Compound, Symmetry, System, Functional, Result
Cs3Cl2Br, No. 187, -, rSCAN, effective mass of electrons 0.41 m₀
W2RuPt, No. 123, lattice parameters set to W2RuNi values, r2SCAN, bulk elastic modulus 452 GPa
Ag8Al3Ga3, No. 6, "Pm configuration, 67% heteroatomic pairs", HSE06, computed VBM–CBM gap 0.00 eV
TiInSn, No. 63, -, PBEsol+DMFT, highest long-lived on-site d-electron moment in the paramagnetic (PM) phase 0.235 Bohr magnetons; largest instantaneous d-shell moment m_inst 1.695 Bohr magnetons; quasiparticle mass enhancement 1/Z 1.228
In2AlP3, Imm2, on the lattice of In2AlAs3, PBEsol, lowest optical phonon frequency at Γ (imaginary shown as negative) 69.68 cm-1
Fe2Co5Ni, I4/mmm, -1% uniaxial strain along [001], r2SCAN, volume 11.0 Å³ per atom
TiAu2, No. 139, "(110) plane strained biaxially by +1.5%, remaining dimensions unchanged", MACE-MPA-0 (machine-learned potential), ΔE vs. the undeformed cell 10.08 meV per atom; mean in-plane stress σ_∥ (positive = tensile) 5.962 GPa
KVHFBr2, Pmmm, -, TASK, "near-Fermi-level density of states (DOS, window half-width ≈ 0.2 eV) 0.407 states/eV per atom; spin polarization P close to the Fermi level 100 %; largest local magnetic moment (spin contribution) 2.037 Bohr magnetons"
AgCu3Al6, No. 156, -, HSE06, computed VBM–CBM gap 0.00 eV
W2B, I4/mcm, at 6 GPa, PBEsol, "near-Fermi-level density of states (DOS, window half-width ≈ 0.2 eV) 0.569 states/eV per atom"
Hg4Cd3Se2Te5, No. 160, -, Stillinger-Weber (force field), G_H 18.15 GPa; E_VRH 48.01 GPa; C11 71.68 GPa; C12 33.05 GPa; C13 30.49 GPa; C33 74.14 GPa
Sn2HgBi2, No. 139, -, r2SCAN, computed VBM–CBM gap 0.00 eV